crystal	system	functional	remark	stable charge across the gap of Al0.25Ga0.75N [e]
near-interface Si dangling bond (three N neighbours) with an extra Cl, Si₃N₄ on polar-face Al₀.₂₅Ga₀.₇₅N	amorphous Si₃N₄ on Al₀.₂₅Ga₀.₇₅N(000-1) (N face), interface no. 2, 1.0 Å from the interface into the Si₃N₄	HISS	one site in one model; shallow levels aren't counted; a lower structure may be missing	0.00